Simulation summary

At the r2SCAN+rVV10 level, CsK2Ag3Bi2 (#166) shows a mean Bader basin volume (Cs) of 39.9 Å³, a mean Bader basin volume (K) of 22.6 Å³, a mean Bader basin volume (Ag) of 28.5 Å³ and a mean Bader basin volume (Bi) of 46.0 Å³.